Simulation summary

- Y2Ni2Al (Immm), elements: metals: r²SCAN E_form of the lowest-energy stoichiometric antisite pair 1.06 eV
- cubic vanadium germanide (V7Ge) (No. 200): r²SCAN E_form of the lowest-energy stoichiometric antisite pair -0.05 eV
- FeB-type zirconium monogermanide: r²SCAN E_form of the lowest-energy stoichiometric antisite pair 4.94 eV
- monoclinic lithium tin telluride (LiSnTe2) (No. 15): r²SCAN E_form of the lowest-energy stoichiometric antisite pair 0.07 eV
- rhombohedral samarium gallium telluride (SmGaTe2) (No. 166), elements: metals: r²SCAN E_form of the lowest-energy stoichiometric antisite pair 0.60 eV
- trigonal calcium zinc arsenide (CaZn2As2) (No. 164): r²SCAN E_form of the lowest-energy stoichiometric antisite pair 2.69 eV
- Nb3Sb (Pm-3n): r²SCAN E_form of the lowest-energy stoichiometric antisite pair 2.92 eV
- tetragonal mercury beryllium selenide (Hg4BeSe5) (No. 82): HSE E_form of the lowest-energy stoichiometric antisite pair 0.38 eV